Calculated properties

H diffusion along the coincidence interface of Cu(111) with N-terminated wurtzite AlN(000-1), periodic interface cell with 13:9 surface cells, 13.9° between the lattices, AlN strain -2.2% × -2.2%
functional: RPBE
remark: the same calculation in r2SCAN missed its lab check; an idealized interface; the cell's two interfaces act on each other across the thin layer
energy of the substitutional H above the most stable state of H there: 0.00 eV

H grain-boundary diffusion in the (10-12)[1-210] symmetric tilt GB of HCP Ru
functional: DFT-PBEsol
remark: the same calculation in r2SCAN missed its lab check
energy of the substitutional H above the most stable state of H there: 1.38 eV
energy of the interstitial H above the most stable state of H there: 0.00 eV

grain boundary diffusion of H along the Σ3(111)[1-10] symmetric tilt boundary of fcc Al
functional: RPBE
remark: the same calculation in r2SCAN missed its lab check
energy of the substitutional H above the most stable state of H there: 0.26 eV
energy of the interstitial H above the most stable state of H there: 0.00 eV

H diffusion along the Σ3 (112)[1-10] symmetric tilt grain boundary in fcc Cu
functional: DFT-PBEsol
remark: the same calculation in r2SCAN missed its lab check
energy of the substitutional H above the most stable state of H there: 0.67 eV
energy of the interstitial H above the most stable state of H there: 0.00 eV

H diffusion along the Σ9 (114)[1-10] STGB in fcc Rh
functional: RPBE
remark: the same calculation in r2SCAN missed its lab check
energy of the substitutional H above the most stable state of H there: 1.08 eV
energy of the interstitial H above the most stable state of H there: 0.00 eV

H diffusion along the coincidence interface of Ir(111) with two sheets of graphene, coincidence lattice of 13:16 surface meshes, azimuthal rotation 13.9°, graphene strained by -0.5% and -0.5%
functional: RPBE+D4
remark: the same calculation in r2SCAN missed its lab check; an idealized interface
energy of the substitutional H above the most stable state of H there: 1.83 eV
energy of the interstitial H above the most stable state of H there: 0.00 eV